Computed values

diamond cubic Si in Fd-3m, As on Si's site next to interstitial Cl, net spin 0 μB at charge +2 and 1 μB at charge +1 by r²SCAN (remark: one charge is never the lowest (negative U); the pair isn't bound at some charges; such values missed their lab check) -> emission linewidth at 0 K for electron capture by the +2 charge state 0.08 eV
S diffusion along the Σ7 (321)[-111] symmetric tilt grain boundary in fcc Ir by RPBE (remark: the same calculation in r2SCAN missed its lab check) -> Ea along [-111], with any defect formation energy included 2.07 eV, Ea along [1-45], with any defect formation energy included 2.36 eV, activation energy difference relative to bulk diffusion, along the easiest direction -0.55 eV, activation enthalpy of s·δ·Dgb relative to volume diffusion, lowest-energy direction -2.37 eV
(CH3)3CNH2 on CH2CHCH2-precovered Ru(0001) (2.9 CH2CHCH2/nm²), surface cell area 1.02 nm² by RPBE//rev-vdW-DF2 (remark: the same calculation in rev-vdW-DF2 missed its lab check on clean surfaces) -> adsorption energy E_ads (negative = bound) 0.60 eV, coverage-induced change in adsorption energy from the clean surface (positive if weaker) 0.90 eV
the reaction Cu(acac)2* → Cu(CH3C(O)CHC(CH2)O)(acac)* + H* on Al-terminated θ-CuAl2(001), acac: acetylacetonate by rev-vdW-DF2 (remark: this method puts whole depositions too far uphill; the surface itself rearranges; a bond is so stretched that an adsorbate may be little more than its pieces) -> energy of reaction with all species adsorbed separately -0.53 eV
amorphous Al2O3 surface with OH at an areal density of 7.2 nm⁻², C atom (in a molecule with no bond to the surface; bonded to 3 H and Hf; one of 2 alike) of intact adsorbed HfCp2Me2, coverage = 0.90/nm2 by HSE06 ΔSCF on r²SCAN+rVV10 geometries (remark: its lab check passed, but had no case like this; one small patch, and a learned potential made the glass; the surface is metastable, as it has a lower form) -> binding energy Eb of the carbon 1s level with respect to the vacuum level of the surface without adsorbates (calibrated to one measured line) 287.83 eV
otherwise H-covered Ge(110), reaction PH2* + H* → PH* + H2(g) (elimination from an adsorbed fragment; the group's H leaves with the other site's H) at two bonded surface atoms (Ge-PH2 and Ge-H), 1.36 nm² cell by RPBE//r²SCAN+rVV10 (remark: not checked against measurements) -> reaction energy to separated products at the most favorable site found 1.30 eV
monoclinic ZrO2 in P21/c, Cl on O's site next to Sc on Zr's site, charge +1, spin 1/2, on the O site with 3 Zr at a mean 2.09 Å, about C1 symmetry by PBEsol on HSE06 geometries (remark: this charge is never the stable one) -> net unpaired spin on all chlorine atoms combined 0.15 electrons, net unpaired spin on all oxygen atoms combined 0.86 electrons, net unpaired spin on all scandium atoms combined -0.01 electrons, net unpaired spin on all zirconium atoms combined -0.01 electrons
O-deficient site (V_O) with 2 F added, close to the a-HfO2/a-SiO2 interface, 1.2 Å from interface 1 on the amorphous HfO2 side by HSE (remark: one site in one model; a nearby site is lower; a lower state of another sort isn't counted; a lower structure may be missing; includes a wider rearrangement of the stack; not checked against measurements) -> dissociation energy into 2 separate interstitial F atoms 4.7 Å into amorphous HfO2 (positive if bound), Fermi level at the valence band maximum of amorphous HfO2 2.50 eV
a-In-Zn-O (cation ratio In:Zn = 1:3), O atom (bonded to 2 In and 2 Zn; 3.23 Å from the defect) at an O vacancy holding one H (charge -1; as H on metal; the missing O was bonded to 1 In and 3 Zn; nearest metals Zn at 1.9 Å, Zn at 2.1 Å, Zn at 2.1 Å, In at 2.2 Å and Zn at 3.1 Å) by LAK on r²SCAN geometries (remark: such values missed their lab check; a learned potential made the glass; it may ionize in a larger cell; metals trap two of the electrons, and in HSE06 such forms are almost never as stable as charge +1) -> ¹⁷O quadrupole coupling C_Q (eQV_zz/h) -1.67 MHz
TS1 for Si–O cleavage by H3PO4 in the SiO2 cluster model Si(OH)F2-OSiH3 in aqueous solution, 2 further explicit waters, etchant at 1 mol/L, associative path; at this point: Si-O forms by B3LYP-D4/C-PCM -> Si–O distance to the leaving group 1.621 Å, abs(ν_imag) 119 cm^-1, forming Si–O bond distance 2.194 Å, angle of the bond being formed to the leaving-group bond 83 °
Nb_Al in a-Al2O3 between ruthenium electrodes with (0001) surfaces, 2.1 Å from the outermost atomic plane of the electrode at interface 1, coordinated by 3 O and 2 Ru, 10.5×10¹³ cm⁻² by GGA-PBEsol (remark: one site in one model; not checked against measurements) -> formation energy at the electrode's Fermi level (against bcc Nb and fcc Al) 1.51 eV
a-In-Zn-O (cation ratio In:Zn = 1:5), Zn atom (bonded to 4 O; 3.87 Å from the defect) at interstitial H (charge -1; as a hydroxyl; nearest metals Zn at 2.5 Å, Zn at 2.5 Å, Zn at 2.6 Å, Zn at 2.7 Å and In at 2.9 Å) by r²SCAN (remark: not checked against measurements; a learned potential made the glass; it may ionize in a larger cell; metals trap two of the electrons, and in HSE06 such forms are almost never as stable as charge +1; includes a lasting rearrangement of the glass; without the cell's charged background, about 0.2 eV higher per unit of positive charge; with the core hole its sign may differ) -> initial-state Zn 1s core-level binding energy shift relative to the Zn average in the defect-free film 0.13 eV, initial-state ΔBE(Zn 1s) vs. the same atom without the defect 0.02 eV
wurtzite AlN in P63mc, W on Al's site, charge -1, spin 2, about Cs symmetry, nucleus: Al with 4 N at 1.85 to 1.90 Å, 3.17 Å from the atom with the most spin, mean of 2 alike by DD-PBE0 on HSE06 geometries (remark: sensitive to the k-mesh; the sign means little, as η is near 1) -> e²qQ/h of ²⁷Al 3.29 MHz
ZrSiO4 (zirconium silicate) in I41/amd, nitrogen atom occupying an oxygen lattice site neighboring an yttrium atom occupying a zirconium lattice site, lowest-energy structure taken separately for each charge by DD-r²SCAN (remark: the supercell may bias an open shell's anisotropy; not checked against measurements) -> minimum principal component of the elastic dipole tensor for q = 0 (positive = expansive) 12.3 eV, second-largest principal component of the elastic dipole tensor for charge state 0 (positive if the defect expands the lattice) 16.8 eV, largest eigenvalue of the defect force-dipole tensor at charge 0 (positive when the defect expands the lattice) 20.2 eV
third intermediate in the aqueous cleavage of the Si-O bond of Si(OH)F2-OH by water (helped by H3PO4), 3 further explicit waters, etchant at 1 mol/L, associative path; at this point: adduct by ωB97M-V/SMD//B3LYP-D4 -> WBI of the Si–O bond to the leaving group 0.44, q_IAO(central Si) 1.99 e, charge of the departing O atom in the intrinsic atomic orbital basis -0.72 e
amorphous In-Ga-Zn oxide (In:Ga:Zn = 3:1:1), Ga atom (bonded to 4 O; 3.20 Å from the defect) at interstitial H (charge -1; as H on metal; nearest metals In at 1.9 Å, In at 1.9 Å, Ga at 3.2 Å, Ga at 3.3 Å and Ga at 3.3 Å) by r²SCAN (remark: such values missed their lab check; a learned potential made the glass; usually not the lowest form at this charge) -> C_Q (e²qQ/h) of ⁷¹Ga -18.8 MHz, EFG asymmetry parameter η 0.71